Calculated properties

According to r2SCAN, the recoil ejection of SiBr from the surface of initially clean Si(100)-p(2×2) (asymmetric dimers) with 1.7 Br/nm² added (outward momentum normal to the surface imparted to the entire SiBr moiety, attached via 3 Si–Si bonds with its Si lying 2.08 Å beneath the topmost atom, 1.18 nm² simulation cell, 0 K) (remark: on a coarse k-mesh that may miss the band edges) has a calculated band gap of the slab (before the kick) of 0.63 eV.